Simulation summary

ordered Hf0.25Ti0.75O2 (space group Immm, no. 71) / DFT-r2SCAN / mean atomic volume 11 Å3/atom
ScBi3O4Se2 (space group Amm2, no. 38) / MACE-MPA-0 (machine-learned potential) / mean atomic volume 18 Å3/atom
rhombohedral perovskite BiAlO3 / SevenNet-l3i5 (machine-learned potential) / mean atomic volume 11 Å3/atom
B6PN5 (space group P31m, no. 157) / DFT-PBEsol / mean atomic volume 7 Å3/atom